Calculated properties

* VNiB in Pnma, (001) slab, non-spin-polarized: r2SCAN E_surf 3.62 J m-2
* Ti₂MoZn in P4/mmm, (103) slab: r2SCAN E_surf 2.17 J m-2
* Ti4GeSi7 in I212121, (312) surface: r2SCAN E_surf 1.76 J m-2
* Y₂GaSe in P6₃/mmc, (20-21) slab: r²SCAN+rVV10 E_surf 0.77 J m-2